Interstitial Ti in monoclinic HfO2 (space group P21/c) (net spin 0 μB at charge +4 and 1 μB at charge +3) was studied in DD-r2SCAN (remark: the host also self-traps holes; such barriers missed their lab check, and real ones can be far lower), where its classical hole capture barrier at charge +3 from the configuration coordinate diagram equals 0.27 eV and its activation barrier for capture of a hole at charge +3, Marcus model equals 0.22 eV.